| crystal | case | method | remark | result |
|---|---|---|---|---|
| perovskite-type SrHfO3 incorporating 1 Ga on the Hf sublattice and 1 H in the interstices per 8 formula units | most favorable arrangement found, P1 symmetry, no external stress | DD-PBE0 on r2SCAN+rVV10 geometries | not checked against measurements | computed bandgap 6.37 eV |
| antipolar o-ZrO2 (Pbca) with 3.12% Ca cation substitution compensated by 1.56% vacancies on the O sublattice | epitaxially strained to the (111) plane of the polar phase at +3% biaxial strain, in its own lowest-energy orientation, single Zr31CaO63 SQS | r2SCAN+rVV10 | not checked against measurements | computed bandgap (counting any defect levels) 4.09 eV |